## tetragonal VHfSi (P4/nmm, No. 129)
r2SCAN, from the Fermi surface results
⟨ωp⟩: 3.82 eV

## tetragonal Zr4N3 (P4/mmm, No. 123)
anisotropic Eliashberg theory in r2SCAN results
Tc (anisotropic Eliashberg, r2SCAN): 17.5 K